With PBEsol, we obtain for tetragonal Cd4MnPd5 in P4/mmm (ferromagnetic) a ΔEf of -0.36 eV per atom.
Calculations on monoclinic C16H28AgN2O2 in C2/c with r²SCAN (remark: doubtful: it includes the strain energy of another functional's geometry) yield a ΔEf of -0.18 eV per atom.
Calculations on cubic Mg3SiO in Pm-3m with LDA yield a ΔEf of -1.16 eV per atom.
Calculations on tetragonal ScAuIn5 in P4/mmm with HSE06 yield a ΔEf of -0.25 eV per atom.
Calculations on Fr9Bi2Sb in Immm with PET-MAD-S 1.6 (machine-learned potential) (remark: doubtful: it relaxed to a cell whose proportions differ from the given one's by over 8%) yield a ΔEf of -0.28 eV per atom.
With GAM, we obtain for B6P3AsSb2 in P3m1 a ΔEf of 0.17 eV per atom.
With PET-OMat-S (machine-learned potential), we obtain for tetragonal MnTiMoCo in P4mm a ΔEf of -0.11 eV per atom.
Calculations on GdRhGa in C2/m with r²SCAN (remark: doubtful: it includes the strain energy of another functional's geometry) yield a ΔEf of -0.80 eV per atom.
With HSE06, we obtain for orthorhombic W2Co2Ni3 in Cmmm (remark: doubtful: it includes the strain energy of another functional's geometry) a ΔEf of 0.12 eV per atom.
Calculations on rhombohedral ordered GeSe0.75Te0.25 in R3m with r²SCAN+rVV10 (remark: doubtful: it includes the strain energy of another functional's geometry) yield a ΔEf of 0.00 eV per atom.
With PBEsol, we obtain for TaMoO5 in P4/nmm a ΔEf of -2.37 eV per atom.
With PBEsol, we obtain for tetragonal Mg2PdH4 in I4/mmm a ΔEf of -0.26 eV per atom.
Calculations on orthorhombic ScIn2Ga2N5 in Immm with WC (remark: doubtful: it includes the strain energy of another functional's geometry) yield a ΔEf of -0.52 eV per atom.
With HSE06, we obtain for orthorhombic Ir2PtMn in Pmmm (remark: doubtful: it includes the strain energy of another functional's geometry) a ΔEf of -0.07 eV per atom.
Calculations on monoclinic ordered Sn0.25Ge0.75P in C2/m with rev-vdW-DF2 yield a ΔEf of 0.05 eV per atom.
Calculations on tetragonal Ba2MnSO6 in P4/mmm with HSE06 (remark: not the ground state) yield a ΔEf of -1.74 eV per atom.